## wurtzite GaN [P63mc], Ca on Ga's site next to Sc on Ga's site, charge +1, spin 1, about Cs symmetry, nucleus: Ga with 4 N at 1.92 to 1.96 Å, 1.96 Å from the atom with the most spin, mean of 2 alike
DFT-HSE06 results
remark: the isotropic part lacks core polarization
gallium-69 hyperfine parameter along the principal axis of weakest coupling: -48.1 MHz
intermediate-magnitude principal value of the ⁶⁹Ga hyperfine tensor: -50.3 MHz
principal value of A(⁶⁹Ga) with the greatest magnitude: -51.3 MHz